DFT results

Q: What does DFT-PBEsol give for a slab cut parallel to the (10-10) plane of CV2 (about 10 Å thick, with W for the outermost V)?
A: The work function is 4.10 eV.

Task: estimate the DFT-r2SCAN result for monoclinic Cs2PdPt2S4 (C2/m).
Answer: computed band gap 1.45 eV

Task: estimate the DFT (LDA) result for rhombohedral As2Ga5P3 (R3m).
Answer: computed smallest direct gap 0.607 eV
In experiments on GaP0.6As0.4 (alloy, F-43m), the smallest direct gap is 2.16 eV (polycrystal, 1e+17 carriers per cm³, 300 K, electroreflectance).

Q: What does DFT-PBEsol give for a neutral vacant Si site (Va_{Si}) in orthorhombic O2Si (Ima2) (36-atom cell)?
A: The net spin moment of the cell is 4 μB and the largest spin moment on one atom is 0.721 μB.